compound; case; method; remark; 0 K dissociation energy [eV]
anion dissociation (GeH3F⁻ → GeH2F + H⁻, gas phase); -; ωB97M-V//ωB97X-D3(BJ); "not checked against measurements; the ion is at best metastable"; 2.37
gas-phase dissociation TeH(iPr)⁺ → TeH + iPr⁺; -; ωB97M-V//ωB97X-D3(BJ); not checked against measurements; 1.16
the gas-phase dissociation SnO(OH)⁺ (rearranged) → SnO + OH⁺; -; ωB97M-V//ωB97X-D3(BJ); not checked against measurements; 6.24
dissociation of Si2H5(NiPr2)⁺ into NiPr2 and Si2H5⁺ in the gas phase; parent molecule: (diisopropylamino)disilane; ωB97M-V//ωB97X-D3(BJ); not checked against measurements; 3.68
the gas-phase dissociation HfH(NMe2)⁺ → Hf(NMe2)⁺ + H; -; ωB97M-V//ωB97X-D3(BJ); not checked against measurements; 2.45
the gas-phase dissociation Se(NEtMe)(OH)⁻ → Se(NEtMe) + OH⁻; -; ωB97M-V//ωB97X-D3(BJ); not checked against measurements; 1.10
the gas-phase dissociation SiCl(OH)⁺ → Si(OH) + Cl⁺; -; ωB97M-V//ωB97X-D3(BJ); not checked against measurements; 8.28
the gas-phase dissociation GeCl2(NH2)2⁺ → GeCl2(NH2)⁺ + NH2; -; ωB97M-V//ωB97X-D3(BJ); not checked against measurements; 1.77
the gas-phase dissociation WO2H(OiPr)⁺ → WO2(OiPr) + H⁺; -; ωB97M-V//ωB97X-D3(BJ); not checked against measurements; 6.43
the gas-phase dissociation POF3⁻ → POF2⁻ + F; -; ωB97M-V//ωB97X-D3(BJ); not checked against measurements; 2.83
gas-phase dissociation ZnH(NEt2)⁺ → ZnH + NEt2⁺ (rearranged); -; ωB97M-V//ωB97X-D3(BJ); not checked against measurements; 0.78
unimolecular decomposition of the free SiBrI2 cation to Br + SiI2⁺; -; ωB97M-V//ωB97X-D3(BJ); not checked against measurements; 3.57
unimolecular decomposition of the free TaH4 cation to H + TaH3⁺; -; ωB97M-V//ωB97X-D3(BJ); not checked against measurements; 2.89
CH3CHF⁻(g) → CH3CF⁻(g) + H(g); parent molecule: 1-fluoroethyl radical; ωB97M-V//ωB97X-D3(BJ); not checked against measurements; 3.55
gas-phase dissociation Pd(OAc)⁻ (rearranged) → Pd + OAc⁻; -; ωB97M-V//ωB97X-D3(BJ); not checked against measurements; 0.92
the gas-phase dissociation AlMe(dmae)⁻ → Al(dmae) + CH3⁻; dmae: 2-dimethylaminoethoxo; ωB97M-V//ωB97X-D3(BJ); not checked against measurements; 2.08
gas-phase dissociation IrCp(N2)⁺ → IrCp⁺ + N2; -; ωB97M-V//ωB97X-D3(BJ); not checked against measurements; 1.21
the gas-phase dissociation Rh(CO)(CNMe)⁺ → Rh(CNMe) + CO⁺; CNMe: methyl isocyanide; ωB97M-V//ωB97X-D3(BJ); "not checked against measurements; a ground state's spin is unsure"; 9.06
unimolecular decomposition CrI⁻ → Cr⁻ + I in vacuum; -; ωB97M-V//ωB97X-D3(BJ); "not checked against measurements; includes a large, rough spin-orbit shift; a ground state's spin is unsure"; 3.36
the gas-phase dissociation YMe3⁻ → YMe2⁻ + CH3; -; ωB97M-V//ωB97X-D3(BJ); not checked against measurements; 2.62
ZrCl4(CO)⁻(g) → ZrCl3(CO)⁻(g) + Cl(g); -; ωB97M-V//ωB97X-D3(BJ); not checked against measurements; 4.15
the gas-phase dissociation AlMe3(SMe2)⁻ (in loosely held pieces) → AlMe2(SMe2) + CH3⁻; -; ωB97M-V//ωB97X-D3(BJ); not checked against measurements; 3.98
gas-phase dissociation Hf(tBu)(OMe)3⁺ → Hf(OMe)3 + tBu⁺; -; ωB97M-V//ωB97X-D3(BJ); not checked against measurements; 2.56
loss of a neutral Li atom from gaseous LiCl⁺ to give Cl⁺; -; ωB97M-V//ωB97X-D3(BJ); not checked against measurements; 8.14
gas-phase decomposition of the RuF(NH2)⁻ anion to NH2⁻ and neutral RuF; -; ωB97M-V//ωB97X-D3(BJ); not checked against measurements; 4.14
unimolecular decomposition of isolated Cu(OH)⁻ to OH⁻ and atomic Cu; -; ωB97M-V//ωB97X-D3(BJ); not checked against measurements; 2.34
the gas-phase dissociation SbF4⁻ → SbF3⁻ + F; -; ωB97M-V//ωB97X-D3(BJ); not checked against measurements; 5.29
gas-phase dissociation AlCl(NHMe)⁻ → AlCl + NHMe⁻; -; ωB97M-V//ωB97X-D3(BJ); not checked against measurements; 3.40
RuF2Cl⁻(g) → RuFCl⁻(g) + F(g); -; ωB97M-V//ωB97X-D3(BJ); not checked against measurements; 4.18
gas-phase dissociation LaCp⁺ → La + Cp⁺; -; ωB97M-V//ωB97X-D3(BJ); "not checked against measurements; an atom's spin-orbit lowering may be too small"; 7.64
gas-phase fragmentation [CoO(OH)2]⁺ (rearranged structure) → [Co(OH)2]⁺ + O; -; ωB97M-V//ωB97X-D3(BJ); "not checked against measurements; unsure, as CCSD(T) disagrees; spin-contaminated"; 2.00
anion dissociation (RuH2Cl⁻ → RuH2 + Cl⁻, gas phase); -; ωB97M-V//ωB97X-D3(BJ); not checked against measurements; 2.20